First-principles data

formula; space group; case; theory; remark; result
MgZn2S2Se; P3m1; neutral magnesium vacancy (VMg) (next to 4 S), calculated in a cell of 48 atoms; LDA; doubtful: the moment doesn't fit the electron count, so bands are partly filled on this k-mesh; "net μ_spin per cell 1.56 μ_B; largest atomic spin magnetic moment 0.360 μ_B"
(11-20)-oriented Eu2H3Br surface; P-3m1; 5.9 Å thick film; HSE06; -; conduction band minimum below the vacuum level 1.16 eV
Pt4ZnAu3; Fmm2; -; SG4; -; average volume per atom 15.5 A^3/atom
BaSr4SnS6; C2/m; -; HSE06; -; "average nearest-neighbor distance around Ba (CN = 6) 3.111 Å; average nearest-neighbor distance around Sr (CN = 6) 3.029 Å"